Formula	Symmetry	Theory	Mean Bader charge (Na) [e]	Mean Bader charge (Pt) [e]	Mean Bader charge (Ir) [e]	Mean Bader charge (Se) [e]
Na₂PtIr₂Se₆	No. 12	r²SCAN	0.86	0.19	0.28	-0.41